{"compound": "rutile TiO₂", "system": "Cr-for-Ti substitution, charge 0, spin 1, about C2 symmetry, nucleus: O with 2 Ti at 1.90 to 2.01 Å and 1 Cr at 1.93 Å, 1.93 Å from the atom with the most spin, mean of 2 alike", "method": "r2SCAN on HSE06 geometries", "¹⁷O quadrupolar coupling constant C_Q [MHz]": -2.51, "spin-up minus spin-down electron count in the atom's Voronoi cell [electrons]": 0.006}
{"compound": "alpha-Al2O3", "space_group": "R-3c", "system": "C on O's site next to La on Al's site, charge +1, spin 1/2, about C1 symmetry, nucleus: O with 1 C at 1.45 Å and 2 Al at 1.86 to 1.98 Å, 1.45 Å from the atom with the most spin", "method": "r2SCAN on HSE06 geometries", "remark": "this charge is never the stable one", "¹⁷O quadrupolar coupling constant C_Q [MHz]": -8.48, "spin-up minus spin-down electron count in the atom's Voronoi cell [electrons]": 0.064}
{"compound": "baddeleyite-type HfO₂", "system": "complex formed by a Lu-for-Hf substitution and a Ti-for-Hf substitution, charge 0, spin 1/2, about C1 symmetry, nucleus: O with 1 Ti at 1.82 Å, 1 Hf at 2.19 Å and 1 Lu at 2.24 Å, 2.58 Å from the atom with the most spin", "method": "r2SCAN on HSE06 geometries", "remark": "the sign means little, as η is near 1", "¹⁷O quadrupolar coupling constant C_Q [MHz]": -2.15}
{"compound": "HfSiO4", "space_group": "I41/amd", "system": "La on Hf's site next to interstitial H, charge +1, spin 1/2, about C1 symmetry, nucleus: O with 1 Si at 1.60 Å, 1 Hf at 2.12 Å and 1 La at 2.40 Å, 2.41 Å from the atom with the most spin", "method": "r2SCAN on HSE06 geometries", "remark": "the defect's images may have set the spin's place", "¹⁷O quadrupolar coupling constant C_Q [MHz]": 3.39, "spin-up minus spin-down electron count in the atom's Voronoi cell [electrons]": 0.097}
{"compound": "monoclinic ZrO₂", "system": "complex formed by a N-for-O substitution and a Ti-for-Zr substitution, charge +2, spin 1/2, on the O site with 3 Zr at a mean 2.09 Å, about C1 symmetry, nucleus: O with 1 Ti at 1.94 Å and 2 Zr at 2.14 to 2.23 Å, 2.47 Å from the atom with the most spin", "method": "r2SCAN on HSE06 geometries", "¹⁷O quadrupolar coupling constant C_Q [MHz]": -1.59, "spin-up minus spin-down electron count in the atom's Voronoi cell [electrons]": 0.059}
{"compound": "bixbyite In₂O₃", "system": "complex formed by a Ge-for-In substitution and a Mg-for-In substitution, charge +1, spin 1/2, on the In site with 6 O at a mean 2.18 Å and the In site with 6 O at a mean 2.19 Å, about C1 symmetry, nucleus: O with 1 Mg at 2.09 Å and 3 In at 2.21 to 2.23 Å, 2.53 Å from the atom with the most spin", "method": "r2SCAN on HSE06 geometries", "remark": "a lower, rearranged state exists", "¹⁷O quadrupolar coupling constant C_Q [MHz]": -2.59, "spin-up minus spin-down electron count in the atom's Voronoi cell [electrons]": 0.189}
{"compound": "cubic Y2O3", "space_group": "Ia-3", "system": "Al on Y's site next to interstitial O, charge +1, spin 1/2, on the Y site with 6 O at a mean 2.28 Å, about C1 symmetry, nucleus: O with 3 Y at 2.25 to 2.34 Å and 1 O at 2.52 Å, with the most spin", "method": "r2SCAN on HSE06 geometries", "remark": "this charge is never the stable one", "¹⁷O quadrupolar coupling constant C_Q [MHz]": -11.6, "spin-up minus spin-down electron count in the atom's Voronoi cell [electrons]": 0.676}
{"compound": "wurtzite ZnO", "space_group": "P6₃mc", "system": "Mo-for-Zn substitution, charge +3, spin 1/2, about Cs symmetry, nucleus: O with 3 Zn at 1.95 to 1.98 Å and 1 Mo at 2.16 Å, 2.16 Å from the atom with the most spin", "method": "PBEsol on HSE06 geometries", "remark": "the sign means little, as η is near 1", "¹⁷O quadrupolar coupling constant C_Q [MHz]": 0.22}